Simulation summary

With r2SCAN+rVV10, we obtain for a surface In atom (bonded to 4 O, and to F of the adsorbate; 1.2 Å below the adsorbate-free surface's top heavy atom) beside intact adsorbed SiF4 on pristine surface of amorphous InGaZnO₄ (adsorption density 0.86 nm⁻²) (remark: one small patch, and a learned potential made the glass) a shortest bond length In-O of 1.97 Å, a longest bond length In-O of 2.30 Å and a bond length In-F (to the adsorbate) of 2.30 Å.
Calculations on a surface In atom (bonded to 3 O and 4 F; 1.9 Å below the surface's top heavy atom) of fluorinated bixbyite In₂O₃(111) surface (10.1 F/nm²) with r2SCAN+rVV10 (remark: one of several forms of this termination) yield a shortest bond length In-O of 2.09 Å, a longest bond length In-O of 2.40 Å, a shortest bond length In-F of 2.11 Å and a longest bond length In-F of 2.27 Å.